| Compound | Symmetry | System | Method | Remark | Result |
|---|---|---|---|---|---|
| Rh | No. 225 | unsupported (111) film with a thickness of 1.1 nm, made, slab of 5 atomic layers, ordered O adlayer (8 atoms/nm²) on the top surface, 300 K, transport along [12̄1] | PBEsol on rescaled r2SCAN geometries | not checked against measurements; functionals differ widely on its moments | ballistic conductance per width 22.6 G₀/nm; ballistic conductance per cross-sectional area 1.61 ×10¹⁵ S/m²; ratio to the bulk's ballistic conductance per area 0.692; ratio to the bulk's conductivity (at the same constant relaxation time) 0.498; ratio to the clean film's ballistic conductance (along the same crystal direction) 0.863 |
| AlIr | No. 221 | unsupported (110) film with a thickness of 0.21 nm, made, 1 ML, T = 300 K, I ∥ [11̄0] | DFT (r2SCAN) | not checked against measurements; magnetic here, unlike the bulk, perhaps spuriously | ballistic conductance per width (Fermi level shifted by -0.2 eV) 4.09 G₀/nm; ballistic conductance per width (Fermi level shifted by -0.1 eV) 3.96 G₀/nm; ballistic conductance per width (Fermi level shifted by +0.1 eV) 3.89 G₀/nm; ballistic conductance per width (Fermi level shifted by +0.2 eV) 3.85 G₀/nm |
| Mo | No. 229 | unsupported (110) film with a thickness of 4.01 nm, made, d = 18 ML, current parallel to [001], T = 300 K | DFT (r2SCAN) | not checked against measurements | ballistic conductance per width (Fermi level shifted by -0.2 eV) 60.3 G₀/nm; ballistic conductance per width (Fermi level shifted by -0.1 eV) 61.9 G₀/nm; ballistic conductance per width (Fermi level shifted by +0.1 eV) 66.5 G₀/nm; ballistic conductance per width (Fermi level shifted by +0.2 eV) 70.1 G₀/nm |
| Ir | Fm-3m | free-standing 0.67 nm thick (111) film, 3 atomic layers, with 7.8 N atoms/nm² adsorbed in an ordered layer on the top face, 300 K, current along [1-21] | PBEsol + non-self-consistent spin-orbit coupling on rescaled r2SCAN geometries | not checked against measurements | ballistic conductance per width 10.9 G₀/nm; ballistic conductance per cross-sectional area 1.27 ×10¹⁵ S/m²; ratio to the bulk's ballistic conductance per area 0.662; ratio to the bulk's conductivity (at the same constant relaxation time) 0.397; ratio to the clean film's ballistic conductance (along the same crystal direction) 0.643 |
| Al₃Sc | No. 221 | unsupported (111) film with a thickness of 0.71 nm, made, slab of 3 atomic layers, ordered F adlayer (3.5 atoms/nm²) on the top surface, 300 K, transport along [101̄] | PBEsol on rescaled r2SCAN geometries | not checked against measurements | ballistic conductance per width 2.50 G₀/nm; ballistic conductance per cross-sectional area 0.274 ×10¹⁵ S/m²; ratio to the bulk's ballistic conductance per area 0.476; ratio to the bulk's conductivity (at the same constant relaxation time) 0.262; ratio to the clean film's ballistic conductance (along the same crystal direction) 0.825 |
| NZr | No. 225 | unsupported (100) film with a thickness of 0.46 nm, made, d = 2 ML, current parallel to [001], T = 300 K | PBEsol + non-self-consistent spin-orbit coupling on rescaled r2SCAN geometries | not checked against measurements | ballistic conductance per width (Fermi level shifted by -0.2 eV) 6.33 G₀/nm; ballistic conductance per width (Fermi level shifted by -0.1 eV) 6.97 G₀/nm; ballistic conductance per width (Fermi level shifted by +0.1 eV) 7.77 G₀/nm; ballistic conductance per width (Fermi level shifted by +0.2 eV) 7.98 G₀/nm |
| NiSi | No. 62 | unsupported (010) film with a thickness of 1.34 nm, made, d = 8 ML, current parallel to [100], T = 300 K | RPBE on rescaled r2SCAN geometries | not checked against measurements | ballistic conductance per width 10.3 G₀/nm; ballistic conductance per cross-sectional area 0.587 ×10¹⁵ S/m²; ratio to the bulk's ballistic conductance per area 0.920; ratio to the bulk's conductivity (at the same constant relaxation time) 0.634 |
| Al₂Cu | No. 140 | unsupported (110) film with a thickness of 0.57 nm, made, [001] transport at 300 K, 5-atomic-layer slab with two Al-terminated surfaces, each cleaved 1.35 Å above the underlying Al layer, top side carrying an ordered N adlayer of 4.9 × 10¹⁴ atoms/cm² | RPBE on rescaled r2SCAN geometries | not checked against measurements | ballistic conductance per width 4.22 G₀/nm; ballistic conductance per cross-sectional area 0.567 ×10¹⁵ S/m²; ratio to the bulk's ballistic conductance per area 0.502; ratio to the bulk's conductivity (at the same constant relaxation time) 0.194; ratio to the clean film's ballistic conductance (along the same crystal direction) 0.635 |
| Si₂W | No. 139 | unsupported (110) film with a thickness of 0.68 nm, made, slab of 3 atomic layers, ordered H adlayer (5.6 atoms/nm²) on the top surface, 300 K, transport along [11̄0] | PBEsol on rescaled r2SCAN geometries | not checked against measurements | ballistic conductance per width (Fermi level shifted by -0.2 eV) 5.97 G₀/nm; ballistic conductance per width (Fermi level shifted by -0.1 eV) 5.25 G₀/nm; ballistic conductance per width (Fermi level shifted by +0.1 eV) 3.90 G₀/nm; ballistic conductance per width (Fermi level shifted by +0.2 eV) 4.16 G₀/nm |
| CoSi₂ | No. 225 | unsupported (110) film with a thickness of 1.13 nm, made, slab of 6 atomic layers, ordered F adlayer (5 atoms/nm²) on the top surface, 300 K, transport along [11̄0] | RPBE on rescaled r2SCAN geometries | not checked against measurements | ballistic conductance per width (Fermi level shifted by -0.2 eV) 8.52 G₀/nm; ballistic conductance per width (Fermi level shifted by -0.1 eV) 8.02 G₀/nm; ballistic conductance per width (Fermi level shifted by +0.1 eV) 8.56 G₀/nm; ballistic conductance per width (Fermi level shifted by +0.2 eV) 8.28 G₀/nm |
| NiSi2 | Fm-3m | free-standing 1.24 nm thick (111) film, 12 atomic layers, both faces Si-terminated and cut 0.78 Å above the next Ni layer, with 8 F atoms/nm² adsorbed in an ordered layer on the top face, 300 K, current along [10-1] | RPBE on rescaled r2SCAN geometries | not checked against measurements | ballistic conductance per width 7.13 G₀/nm; ballistic conductance per cross-sectional area 0.437 ×10¹⁵ S/m²; ratio to the bulk's ballistic conductance per area 0.734; ratio to the bulk's conductivity (at the same constant relaxation time) 0.622; ratio to the clean film's ballistic conductance (along the same crystal direction) 0.810 |
| W | No. 229 | unsupported (110) film with a thickness of 0.45 nm, made, d = 2 ML, current parallel to [11̄1̄], T = 300 K | PBEsol on rescaled r2SCAN geometries | not checked against measurements | ballistic conductance per width (Fermi level shifted by -0.2 eV) 8.36 G₀/nm; ballistic conductance per width (Fermi level shifted by -0.1 eV) 8.83 G₀/nm; ballistic conductance per width (Fermi level shifted by +0.1 eV) 9.40 G₀/nm; ballistic conductance per width (Fermi level shifted by +0.2 eV) 8.95 G₀/nm |
| Ru | P63/mmc | free-standing 0.85 nm thick (0001) film, 4 atomic layers, 300 K, current along [1-100] | RPBE on rescaled r2SCAN geometries | not checked against measurements | ballistic conductance per width 20.0 G₀/nm; ballistic conductance per cross-sectional area 1.80 ×10¹⁵ S/m²; ratio to the bulk's ballistic conductance per area 1.30; ratio to the bulk's conductivity (at the same constant relaxation time) 0.977 |
| AlRu | No. 221 | unsupported (110) film with a thickness of 2.32 nm, made, d = 11 ML, current parallel to [001], T = 300 K | DFT (r2SCAN) | not checked against measurements; magnetic here, unlike the bulk, perhaps spuriously; functionals differ widely on its moments | ballistic conductance per width 34.8 G₀/nm; ballistic conductance per cross-sectional area 1.16 ×10¹⁵ S/m²; ratio to the bulk's ballistic conductance per area 0.916; ratio to the bulk's conductivity (at the same constant relaxation time) 0.774; share of the ballistic conductance in the majority spin channel 50 % |
| Cu | No. 225 | unsupported (100) film with a thickness of 2.32 nm, made, d = 13 ML, current parallel to [011], T = 300 K | RPBE on rescaled r2SCAN geometries | not checked against measurements | ballistic conductance per width 33.9 G₀/nm; ballistic conductance per cross-sectional area 1.10 ×10¹⁵ S/m²; ratio to the bulk's ballistic conductance per area 0.984; ratio to the bulk's conductivity (at the same constant relaxation time) 0.944 |
| AlPt | No. 198 | unsupported (100) film with a thickness of 1.22 nm, made, 10 atomic layers, both surfaces Al/Pt-terminated and cut 0.92 Å above the next Al/Pt plane, T = 300 K, transport along the lower-conductivity in-plane <100> direction | PBEsol + non-self-consistent spin-orbit coupling on rescaled r2SCAN geometries | not checked against measurements | ballistic conductance per width 4.49 G₀/nm; ballistic conductance per cross-sectional area 0.286 ×10¹⁵ S/m²; ratio to the bulk's ballistic conductance per area 1.45; ratio to the bulk's conductivity (at the same constant relaxation time) 1.40 |
| AlNi | No. 221 | unsupported (100) film with a thickness of 0.72 nm, made, thickness 5 atomic layers, two Al-terminated surfaces, plus an ordered top-side O adlayer, areal density 6.1 at./nm², T = 300 K, I ∥ [011] | DFT (r2SCAN) | not checked against measurements | ballistic conductance per width 8.26 G₀/nm; ballistic conductance per cross-sectional area 0.894 ×10¹⁵ S/m²; ratio to the bulk's ballistic conductance per area 0.870; ratio to the bulk's conductivity (at the same constant relaxation time) 0.658 |
| Si₂Ti | No. 70 | unsupported (111) film with a thickness of 0.87 nm, made, 14-atomic-layer slab, Si termination on both sides, each truncated 0.28 Å above the underlying Si layer, current in the [11̄0] direction at 300 K, axes chosen so that a < b < c | PBEsol on rescaled r2SCAN geometries | not checked against measurements; partly reconstructed from the ideal cut | ballistic conductance per width 5.21 G₀/nm; ballistic conductance per cross-sectional area 0.467 ×10¹⁵ S/m²; ratio to the bulk's ballistic conductance per area 0.749; ratio to the bulk's conductivity (at the same constant relaxation time) 0.394 |
| Ta | No. 229 | unsupported (110) film with a thickness of 0.94 nm, made, d = 4 ML, current parallel to [11̄1̄], T = 300 K | PBEsol + non-self-consistent spin-orbit coupling on rescaled r2SCAN geometries | not checked against measurements | ballistic conductance per width (Fermi level shifted by -0.2 eV) 18.0 G₀/nm; ballistic conductance per width (Fermi level shifted by -0.1 eV) 17.3 G₀/nm; ballistic conductance per width (Fermi level shifted by +0.1 eV) 15.1 G₀/nm; ballistic conductance per width (Fermi level shifted by +0.2 eV) 13.9 G₀/nm |
| Os | No. 194 | unsupported (0001) film with a thickness of 0.43 nm, made, d = 2 ML, current parallel to [11̄00], T = 300 K | PBEsol + non-self-consistent spin-orbit coupling on rescaled r2SCAN geometries | not checked against measurements | ballistic conductance per width (Fermi level shifted by -0.2 eV) 7.53 G₀/nm; ballistic conductance per width (Fermi level shifted by -0.1 eV) 7.98 G₀/nm; ballistic conductance per width (Fermi level shifted by +0.1 eV) 9.58 G₀/nm; ballistic conductance per width (Fermi level shifted by +0.2 eV) 10.4 G₀/nm |
| Al | No. 225 | unsupported (111) film with a thickness of 0.69 nm, made, slab of 3 atomic layers, ordered Cl adlayer (7.3 atoms/nm²) on the top surface, 300 K, transport along [12̄1] | RPBE on rescaled r2SCAN geometries | not checked against measurements; partly reconstructed from the ideal cut; the adsorbed atoms are so close that they probably repel and overlap | ballistic conductance per width 13.3 G₀/nm; ballistic conductance per cross-sectional area 1.46 ×10¹⁵ S/m²; ratio to the bulk's ballistic conductance per area 0.985; ratio to the bulk's conductivity (at the same constant relaxation time) 0.838; ratio to the clean film's ballistic conductance (along the same crystal direction) 1.22 |
| CoAl | Pm-3m | free-standing 0.8 nm thick (110) film, 4 atomic layers, with 8.9 F atoms/nm² adsorbed in an ordered layer on the top face, 300 K, current along [001] | DFT (PBEsol) | not checked against measurements | ballistic conductance per width (Fermi level shifted by -0.2 eV) 11.1 G₀/nm; ballistic conductance per width (Fermi level shifted by -0.1 eV) 10.3 G₀/nm; ballistic conductance per width (Fermi level shifted by +0.1 eV) 7.85 G₀/nm; ballistic conductance per width (Fermi level shifted by +0.2 eV) 6.69 G₀/nm |
| Nb | No. 229 | unsupported (110) film with a thickness of 0.23 nm, made, 1 ML, T = 300 K, I ∥ [001] | PBEsol on rescaled r2SCAN geometries | not checked against measurements | ballistic conductance per width 8.19 G₀/nm; ballistic conductance per cross-sectional area 2.73 ×10¹⁵ S/m²; ratio to the bulk's ballistic conductance per area 1.38; ratio to the bulk's conductivity (at the same constant relaxation time) 1.46 |
| PtSi | No. 62 | unsupported (010) film with a thickness of 0.18 nm, made, 1 ML, T = 300 K, I ∥ [001] | RPBE on rescaled r2SCAN geometries | not checked against measurements; as cut, the layer is separate chains rather than a bonded sheet; partly reconstructed from the ideal cut; gapped, so only thermal carriers conduct and the value is very unsure | ballistic conductance per width 0.188 G₀/nm; ballistic conductance per cross-sectional area 0.0799 ×10¹⁵ S/m²; ratio to the bulk's ballistic conductance per area 0.208; ratio to the bulk's conductivity (at the same constant relaxation time) 0.0583 |